Calculated properties

When Pt₂Co (P6₃mc, hexagonal) is calculated with r2SCAN, the cell volume per atom is 14.2 Å³/atom.
We ran r2SCAN on Au₆Cu₆Y (Immm, orthorhombic) and found that its cell volume per atom is 15.6 Å³/atom.